Calculated properties

tantalum disilicide (TaSi2) (P6222, hexagonal), S trapped at a vacancy of Ta, S adjacent to 5 Si and 1 Ta
functional: RPBE on rescaled r²SCAN geometries
remark: not checked against measurements
binding energy of interstitial sulfur to the vacancy excluding ZPE (positive for attraction): 3.71 eV
E_b(S–vacancy) for interstitial S (positive = bound, incl. r²SCAN ZPE): 3.72 eV

tantalum(IV) carbide (TaC) (Fm-3m, cubic), S trapped at a vacancy of Ta, S coordinated by 5 Ta and 6 C, host C displaced from the lattice sites
functional: RPBE on rescaled r²SCAN geometries
remark: not checked against measurements; the small cell strains the interstitial, raising its energy
binding energy of interstitial sulfur to the vacancy excluding ZPE (positive for attraction): 4.27 eV
E_b(S–vacancy) for interstitial S (positive = bound, incl. r²SCAN ZPE): 4.27 eV

trimolybdenum silicide (Mo3Si) (Pm-3n, cubic), S trapped at a vacancy of Si, S coordinated by 12 Mo
functional: PBEsol on rescaled r²SCAN geometries
remark: not checked against measurements
binding energy of interstitial sulfur to the vacancy excluding ZPE (positive for attraction): 6.98 eV
E_b(S–vacancy) for interstitial S (positive = bound, incl. r²SCAN ZPE): 7.02 eV

CoSi (P213), S trapped at a vacancy of Si, S next to 7 Co and 6 Si
functional: r2SCAN
remark: not checked against measurements; the small cell strains the interstitial, raising its energy
binding energy of interstitial sulfur to the vacancy excluding ZPE (positive for attraction): 7.44 eV
E_bind(S_i–vacancy) incl. ZPE (attraction positive): 7.47 eV